Simulation summary

DFT (PBE) predicts that Ti3O2 (space group Cmmm) has a volume of 11.6 Å³/atom.
r2SCAN meta-GGA gives YbYH3 (space group Fd-3m) a volume of 14.1 Å³/atom.
r2SCAN meta-GGA predicts that orthorhombic Mn$_2$GeO$_4$ (space group Pnma) has a volume of 12.1 Å³/atom.
r2SCAN meta-GGA predicts that orthorhombic V$_2$K$_2$O$_5$ (space group Fdd2) has a volume of 17.5 Å³/atom.